{"compound": "amorphous SiO2 with a surface OH density of 4.1 nm⁻²", "system": "C atom (in a molecule with no bond to the surface; bonded to 3 C and Ru; one of 3 alike) of intact adsorbed (2,4-dimethylpentadienyl)(ethylcyclopentadienyl)ruthenium, surface coverage 0.69 nm⁻²", "method": "PBEsol ΔSCF on r2SCAN+rVV10 geometries", "remark": "not checked against measurements; one small patch, and a learned potential made the glass; the surface is metastable, as it has a lower form", "core-level C 1s binding-energy shift (relative to C bonded to 3 C and Ru in gaseous Ru(EtCp)(dmpd), 1.43, 1.43, 1.50 and 2.15 Å from its heavy neighbours) [eV]": 0.14}